DFT results

formula  symmetry  system  measured  method  remark  result
CaTcO₃  Pnma, No. 62  -  -  r2SCAN meta-GGA  -  bulk modulus 190 GPa
TaV5C3  C2/m  (10-1) surface  -  r2SCAN meta-GGA  -  surface energy 3.06 J/m2
CuMnO₃  P1̄, No. 2  -  -  r2SCAN meta-GGA  -  density 5.74 g/cm³; energy above competing phases 11 meV/atom; cohesive energy 4.63 eV/atom
TiNb₂C₃  C2/m, No. 12  -  -  r2SCAN meta-GGA  -  calculated band gap 0.00 eV
Cd₂Sn₂SbP₃ (311̄) surface  C2, No. 5  -  -  r²SCAN+rVV10  may be polar  surface energy 0.74 J/m2
Na₆GaAs₃ (110) surface  P2₁/c, No. 14  -  -  r²SCAN+rVV10  -  surface energy 0.48 J/m2
OsSbTe  P2₁/c, No. 14  -  -  r²SCANh  -  calculated band gap 1.47 eV
B2 ScRu  Pm3̄m, No. 221  -  Young's modulus 155 GPa (B2)  r2SCAN meta-GGA  -  shear modulus 57 GPa; Young's modulus 153 GPa
MgMnTe₂  P4̄m2, No. 115  -  -  r²SCAN+rVV10  -  elongation of the equilibrium shape 1; flatness of the equilibrium shape 1.01; share of the equilibrium shape on its main form of face 59 %; mean surface energy of the equilibrium shape 0.50 J/m²; formation energy of a 5 nm particle -0.649 eV per atom; sphericity of the equilibrium shape 0.93
B3 AlP  -  Cr_{Al}  -  the study of a defect (r²SCAN, along one configuration coordinate)  -  width of the defect's emission band at half its height, at 300 K 0.31 eV; defect's Huang-Rhys factor 6.7
Ta₂N (201) surface  P4₂/mnm, No. 136  -  -  r2SCAN meta-GGA  -  surface energy 2.61 J/m2
Ca₄LuO(BO₃)₃  Cm, No. 8  -  -  r2SCAN meta-GGA  without LO-TO splitting  highest zone-center phonon frequency 1367 cm-1
CuPt-ordered InGaP2  R3m  -  band gap 1.8 eV (spontaneously ordered sample, approximate value), band gap 1.85 eV (CuPt-ordered, 298 K, ordered alloy, smallest gap observed)  HSE06+D3  -  calculated least direct gap 1.68 eV; calculated band gap with spin-orbit coupling 1.64 eV; density 4.61 g/cm³; energy above competing phases 40 meV/atom
ScZrN₂  P4/mmm, No. 123  -  -  r²SCAN+rVV10  -  shear modulus 182 GPa; Young's modulus 439 GPa
ScBr  R-3m  -  -  r²SCAN+rVV10  -  volume 25.8 Å³/atom
Sr₇Cu₈MnO₁₆  I4̄m2, No. 119  -  -  r²SCAN+U  -  volume 12.9 Å³/atom